DFT results

| Compound | Symmetry | System | Functional | Remark | Result |
|---|---|---|---|---|---|
| PbSnSSe | R3m | +2.4% (0001) biaxial strain, out-of-plane dimension fixed | SOGGA | - | energy relative to the unstrained cell 11.19 meV/atom; mean in-plane stress, positive in tension 2.828 GPa |
| LaRu | Pm-3m | - | GGA-PBEsol | doubtful | mean Fermi velocity 5.736 10⁵ m/s |